First-principles data

- gaseous SnCl2(NEtMe), name: dichloro(ethylmethylamido)tin: ωB97X-D3(BJ) shortest centre–ligand Sn–Cl bond distance 2.398 angstrom, max. central atom-ligand distance d(Sn-Cl) 2.408 angstrom, distance between the tin and nitrogen atoms 2.304 angstrom, bond angle ∠(Cl–Sn–Cl) 98 deg, smallest angle between Sn–Cl and Sn–N bonds at the same Sn atom 83 deg, maximum Cl-Sn-N angle 90 deg
- HCO on C-precovered Rh(111) (4.0 C/nm²), slab area 1.01 × 10⁻¹⁴ cm² per cell: rev-vdW-DF2 (remark: this method missed its lab check on clean surfaces; an adsorbed state may be short-lived) change in adsorption energy relative to the clean surface (positive = weaker binding) 0.22 eV
- gas-phase reaction Ni(PF3)2 → Ni(PF3) + PF3: PBE0-D3(BJ) Ni-P internuclear distance to the outgoing ligand in the undissociated reactant 2.036 angstrom, sum of Wiberg-Mayer bond orders to the leaving ligand 0.75, relaxed bond stiffness (inverse compliance) of the bond being cleaved 209 N/m, q_Bader(leaving ligand) in the reactant -0.03 e, bond snapping energy (electronic, unrelaxed fragments) 180 kJ mol⁻¹
- cubic aluminum arsenide, Co at an interstitial site: r2SCAN (remark: this charge state isn't settled) Bader charge of the Co atom in charge state 0 -0.26 e
- neutral Y atom interacting with a neutral Pb atom in vacuum, lowest-energy electronic solution found, interaction potential in units of the bare nucleus–nucleus Coulomb energy: scalar-relativistic r2SCAN (remark: not checked against measurements) Coulomb screening factor for atoms 0.8 Å apart 0.0127, Coulomb screening factor for atoms 0.9 Å apart 0.00884, Coulomb screening factor for atoms 1 Å apart 0.00625
- aqueous Ge–Ge hydrolysis of the germanium model cluster GeH2(OH)–GeH3, model with 3 extra explicit waters, reacting directly in pure water without forming an adduct: ωB97M-V/SMD//B3LYP-D4 (remark: this method missed its lab check) free energy of the pre-reaction complex with respect to the isolated reactants at 25 °C 17.3 kJ mol⁻¹, ΔG(TS1) vs. separated reactants (Ge-O forms, Ge-Ge breaks, H transfer, 25 °C) 146.6 kJ mol⁻¹, ΔG of the intermediate vs. separated reactants (bond broken, new group bound to the center, 25 °C) 133.9 kJ mol⁻¹, relative Gibbs energy of the post-reaction complex (25 °C, separated reactants as zero) 9.5 kJ mol⁻¹
- zirconium mononitride in Fm-3m, no. 225, dissolved Cu, chemical-potential range limited by precipitation of the pure elements or by vacancies forming spontaneously, without other compounds as competing phases: optB86b-vdW on r2SCAN geometries (remark: not checked against measurements) equilibrium interstitial diffusion activation energy Q in the Zr-rich limit, measured from its lowest-energy site 5.73 eV, equilibrium interstitial diffusion activation energy Q in the N-rich limit, measured from its lowest-energy site 6.95 eV
- amorphous In-Ga-Zn oxide (In:Ga:Zn = 2:2:1), O atom (bonded to 3 In; 3.07 Å from the defect) at interstitial H (charge +1; as a hydroxyl; nearest metals Ga at 2.4 Å, In at 2.6 Å, In at 2.7 Å, In at 3.0 Å and Ga at 3.3 Å): r2SCAN (remark: not checked against measurements; a learned potential made the glass; includes a lasting rearrangement of the glass; without the cell's charged background, about 0.2 eV higher per unit of positive charge; with the core hole its sign may differ) O 1s binding energy shift without final-state effects, relative to the O average in the defect-free film -0.02 eV, O 1s BE shift (initial state only, same atom, defective minus pristine) 0.03 eV